compound  method  remark  result
N_S in free-standing monolayer 2H-MoS2 under 4% biaxial tensile strain  DFT-HSE06  not checked against measurements  E_f (q = 0) relative to N2 gas and α-S 2.54 eV
interstitial vanadium inside the layer in free-standing monolayer 2H-WS2  DFT-HSE06  the same atoms are lower as another defect; a hybrid suits the metal reservoir poorly; not checked against measurements  E_f(q = 0), μ_V = μ(bcc V) 4.51 eV
Fe-for-Se substitution in a freestanding 2H-phase WSe2 monolayer  DFT-HSE06  a hybrid suits the metal reservoir poorly; not checked against measurements  formation energy when neutral (from bcc Fe and solid Se) 3.51 eV